{"formula": "amorphous In-Ga-O with In:Ga = 1:2", "case": "Ga atom (neighbours O at 1.80, 1.82, 1.90 and 1.99 Å; nearest metal Ga at 2.97 Å; 2.1 Å from the defect) at an O vacancy (charge +2; the missing O was bonded to 1 In and 2 Ga; nearest metals Ga at 2.1 Å, Ga at 2.2 Å, In at 2.9 Å, In at 3.3 Å and Ga at 3.4 Å)", "xc": "HSE06 on r²SCAN geometries", "remark": "such values missed their lab check; a learned potential made the glass; the sign means little, as η is near 1", "nuclear quadrupole coupling constant C_Q of ⁷¹Ga [MHz]": -30.2, "EFG asymmetry parameter η": 0.89}